Calculated properties

Mn-doped 3C-SiC (F-43m) with 3.12% of the C sites substituted (1.5×10²¹ cm⁻³) (periodic array of neutral dopants, at the undoped r2SCAN lattice, second-lowest competing form, site symmetry -43m) was studied in r2SCAN (remark: not checked against measurements), where its energy relative to the preferred form with site symmetry m equals 1.15 eV, its mean nearest-neighbour distance of manganese equals 2.145 angstrom, its distance of Mn from the ideal lattice position equals 0.00 angstrom and its total magnetization per dopant atom equals 1.06 μB.